DFT results

GGA-PBEsol run on WSiC2 (P3m1), neutral Si-on-W antisite (site 1 of 2), 32-atom cell finished: density of states within about 0.4 eV of the Fermi energy = 0.310 states/eV per atom
RPBE run on LiInW2O6 (Fm-3m, #225) finished: density of states within about 0.4 eV of the Fermi energy = 0.241 states/eV per atom
GGA-PBEsol run on pyrite-type CuSe2, point defect S_Se, 12.5% S finished: density of states within about 0.4 eV of the Fermi energy = 0.562 states/eV per atom
GGA-PBEsol run on La2CCl (R-3m, #166) finished: density of states within about 0.4 eV of the Fermi energy = 0.364 states/eV per atom